First-principles data

Within r2SCAN+rVV10, an inhibitor layer of (3-aminopropyl)triethoxysilane (bound by APTES + H* → SiC7H18NO2* + C2H6O) on amorphous HfO2 with 6.7 OH/nm² (1.19 nm² supercell) (remark: this method missed its lab check on layers' densities and losses; one patch of a glass that a learned potential made) is found to have a saturation coverage (until sites run out or further molecules gain over 1.1 eV less than the first) of 1.7 molecules per nm².